Computed values

With PET-MAD, on structures that it relaxed and DFT didn't, we obtain for an orthorhombic Y6PdTe2(100) slab (Pnma) (remark: on (100), next to Y) a dissociative adsorption barrier of gas-phase CH4 (MLIP, on MLIP-relaxed structures) of 0.249 eV, a ΔE‡(CH4* dissociation, MLIP//MLIP) of 0.59 eV, a transition-state energy for CH4 dissociation (MLIP energies and geometries) of 0.25 eV and a dissociative adsorption energy of CH4 with fragments on neighboring sites, relaxed and evaluated with a machine-learned potential of -1.59 eV.
Calculations on rhombohedral Pd2AgAu (R3m) with DFT (r2SCAN) yield a formation energy per atom of -0.05 eV atom⁻¹.
Calculations on an orthorhombic Ca3Pd4P4(112) slab (Pmmm) with RPBE yield a DFT (RPBE) adsorption energy for H* of -0.14 eV.
With DFT (r2SCAN), we obtain for orthorhombic BaMg2O3 (Immm) a formation energy per atom of -2.88 eV atom⁻¹.